{"formula": "TiSi2(001) (Strukturbericht C54, clean surface)", "case": "surface Ti atom (bonded to 7 Si, and to Cl of the adsorbate; 0.1 Å above the adsorbate-free surface's top heavy atom) beside reacted AlMe2Cl (inserted into a surface bond), coverage 0.64 × 10¹⁴ cm⁻²", "xc": "r2SCAN ΔSCF on r2SCAN+rVV10 geometries", "remark": "its lab check passed, but had no case like this; the thin slab distorts; the surface is metastable, as it has a lower form; other products may be lower", "core-level Ti 2p3/2 binding-energy shift (relative to the substrate's own line) [eV]": 0.69, "initial-state part of the Ti 2p3/2 shift (relative to the substrate's own line) [eV]": 1.04, "final-state (screening) part of the Ti 2p3/2 shift (relative to the substrate's own line) [eV]": -0.35}
{"formula": "pristine TiN(100)", "case": "surface Ti atom (bonded to 5 N, and to I of the adsorbate; level with the adsorbate-free surface's top heavy atom; one of 2 alike) beside intact adsorbed SiH2I2, coverage 0.86 × 10¹⁴ cm⁻²", "xc": "RPBE ΔSCF on r2SCAN+rVV10 geometries", "remark": "its lab check passed, but had no case like this; partly dissociated, with a bond stretched by over 18%", "core-level Ti 2p3/2 binding-energy shift (relative to the substrate's own line) [eV]": 0.20}